First-principles data

## AlNb2Ta (space group P4/mmm), (110)-oriented surface, 4.8 Å thick
r2SCAN+SOC results
vacuum work function: 4.8 eV

## In2Ta3Se6 (space group R32), (10-11)-oriented surface, 5.0 Å thick
vdW-DF3-opt1 results
remark: doubtful
vacuum work function: 4.5 eV

## Cu2CeSi2 (space group I4/mmm), (100)-oriented surface, 4.0 Å thick
DFT-LDA results
vacuum work function: 4.1 eV

## CoLa3 (space group Pnma), (001)-oriented surface, 6.5 Å thick
AM05 results
vacuum work function: 1.6 eV